* Pt2Pd4Si3 in Amm2, #38: r2SCAN meta-GGA density of states within about 0.2 eV of the Fermi energy 0.192 states/eV per atom
* ordered AuGa0.5Al1.5 in Pmmm, #47, external pressure of 6 GPa: PW91 density of states within about 0.2 eV of the Fermi energy 0.376 states/eV per atom
* PdPtSi2 in Pmn21, #31, (100) biaxial strain, ε = +2.4%: SCAN density of states within about 0.2 eV of the Fermi energy 0.246 states/eV per atom
* Ga4NPAs2 in R3m, #160, in the Al4NPAs2 lattice: vdW-DF-cx density of states within about 0.2 eV of the Fermi energy 0.070 states/eV per atom
* MoTiS4 in P-6m2, #187, in the ZrMoS4 lattice: PBE+D3(BJ) (remark: doubtful) density of states within about 0.2 eV of the Fermi energy 0.245 states/eV per atom
* InAuSr4N2 in Amm2, #38, uniaxial strain ε = +1.2% along [100]: DFT (PBEsol) (remark: doubtful) density of states within about 0.2 eV of the Fermi energy 0.265 states/eV per atom
* Ru2AsS in Pmm2, #25, external pressure of 10 GPa: PBEsol+SOC density of states within about 0.2 eV of the Fermi energy 0.515 states/eV per atom, avg. Fermi velocity vF 3.740 10⁵ m/s
* RuVSi in F-43m, #216: DFT (PBE) density of states within about 0.2 eV of the Fermi energy 1.536 states/eV per atom, avg. Fermi velocity vF 2.234 10⁵ m/s
* CrWO6 in P4/mmm, #123: DFT (PBEsol) density of states within about 0.2 eV of the Fermi energy 0.433 states/eV per atom
* HfTe2 (hafnium ditelluride) in P-3m1, #164: r²SCAN+rVV10 density of states within about 0.2 eV of the Fermi energy 0.142 states/eV per atom
* Ni3Nb in Pm-3m, #221, external pressure of 7.5 GPa: RPBE density of states within about 0.2 eV of the Fermi energy 1.601 states/eV per atom, avg. Fermi velocity vF 1.605 10⁵ m/s, spin polarisation near the Fermi level 35.75 %, largest single-site spin moment (m_max) 0.278 μB
* Bi2Ag4Na in R-3m, #166: PBE+D3(BJ) density of states within about 0.2 eV of the Fermi energy 0.284 states/eV per atom
* cubic fluorite tin dioxide: DFT-LDA (remark: doubtful) density of states within about 0.2 eV of the Fermi energy 0.017 states/eV per atom
* ordered Ta0.5Nb0.5Te2, nanosheet: PW91 density of states within about 0.2 eV of the Fermi energy 0.915 states/eV per atom
* HfVCN in P4/mmm, #123: r2SCAN meta-GGA density of states within about 0.2 eV of the Fermi energy 0.402 states/eV per atom, avg. Fermi velocity vF 4.311 10⁵ m/s, spin polarisation near the Fermi level 59.79 %
* Os2FeSn in Fm-3m: WC density of states within about 0.2 eV of the Fermi energy 0.893 states/eV per atom, avg. Fermi velocity vF 2.954 10⁵ m/s, spin polarisation near the Fermi level 24.17 %, largest single-site spin moment (m_max) 2.880 μB
* AgCuCoSn in F-43m, at 10 GPa: r2SCAN meta-GGA density of states within about 0.2 eV of the Fermi energy 0.292 states/eV per atom, avg. Fermi velocity vF 7.534 10⁵ m/s, spin polarisation near the Fermi level -14.66 %
* Ni2Au in I4/mmm, #139: DFT (PBEsol) density of states within about 0.2 eV of the Fermi energy 1.289 states/eV per atom, avg. Fermi velocity vF 2.489 10⁵ m/s, spin polarisation near the Fermi level -66.94 %, largest single-site spin moment (m_max) 0.481 μB
* B2 PtMn in Pm-3m, at 10 GPa: LAK density of states within about 0.2 eV of the Fermi energy 0.484 states/eV per atom, spin polarisation near the Fermi level -47.40 %, largest single-site spin moment (m_max) 4.047 μB [lab value: PtMn (tetragonal, P4/mmm) at ambient pressure: ordered moment = 4.3 μB (for Mn, 290 K)]
* SnNbBa2O6 in I4/m, #87: r2SCAN meta-GGA density of states within about 0.2 eV of the Fermi energy 0.173 states/eV per atom
* AlB2-type tantalum diboride in P6/mmm, #191: DFT (PBE) density of states within about 0.2 eV of the Fermi energy 0.340 states/eV per atom, avg. Fermi velocity vF 8.575 10⁵ m/s
* ordered W0.75Mo0.25 in P2/m, #10, (100) biaxial strain, ε = -2.4%: DFT (PBEsol) density of states within about 0.2 eV of the Fermi energy 0.496 states/eV per atom, avg. Fermi velocity vF 7.385 10⁵ m/s
* FePd in R-3m, #166, in the NiFe lattice: WC density of states within about 0.2 eV of the Fermi energy 1.015 states/eV per atom, avg. Fermi velocity vF 3.799 10⁵ m/s, spin polarisation near the Fermi level -1.62 %, largest single-site spin moment (m_max) 2.448 μB [lab value: unstrained FePd (CuAuI type, P4/mmm): ordered moment = 2.85 μB (for Fe)]
* FeTiSr2O6 in P4/mmm, #123: DFT (PBEsol) density of states within about 0.2 eV of the Fermi energy 0.267 states/eV per atom, spin polarisation near the Fermi level -77.94 %, largest single-site spin moment (m_max) 2.280 μB
* CuAlO2 in I4mm, at 8 GPa: r²SCAN+rVV10 density of states within about 0.2 eV of the Fermi energy 0.284 states/eV per atom, avg. Fermi velocity vF 3.125 10⁵ m/s
* PtMg3Se2Te2 in Pmmm, #47: DFT (PBEsol) density of states within about 0.2 eV of the Fermi energy 0.321 states/eV per atom, Voigt–Reuss–Hill shear modulus 31.89 GPa, modulus of elasticity (Hill average) 81.97 GPa, Poisson's ratio νH in the Hill approximation 0.285, aggregate compressional wave velocity VP 4.094 km s⁻¹, polycrystalline shear wave velocity 2.245 km s⁻¹
* PtPdS2 in P-3m1, #164: PBE+rVV10L density of states within about 0.2 eV of the Fermi energy 0.431 states/eV per atom, avg. Fermi velocity vF 3.902 10⁵ m/s
* NbScSe6, nanosheet, in the LuNbSe6 lattice: DFT (PBEsol) density of states within about 0.2 eV of the Fermi energy 0.264 states/eV per atom
* ZrCoNiSi2 in I-4m2: DFT-LDA density of states within about 0.2 eV of the Fermi energy 0.796 states/eV per atom, largest single-site spin moment (m_max) 0.000 μB
* Al2Sn in Pnnm, #58: vdW-DF (remark: doubtful: it relaxed to a cell whose proportions differ from the given one's by over 8%) density of states within about 0.2 eV of the Fermi energy 0.488 states/eV per atom
* RuRhCo2 in Cmmm, -0.8% biaxial strain in the (001) plane: RPBE density of states within about 0.2 eV of the Fermi energy 1.313 states/eV per atom, avg. Fermi velocity vF 3.648 10⁵ m/s, spin polarisation near the Fermi level -2.21 %, largest single-site spin moment (m_max) 0.921 μB
* W4Ta3 in R3, #146, +4.5% shear, axes [1-100] and [11-20]: DFT (PBE) density of states within about 0.2 eV of the Fermi energy 0.631 states/eV per atom, E(ε) − E(0) 10.41 meV/atom, tangential stress 4.547 GPa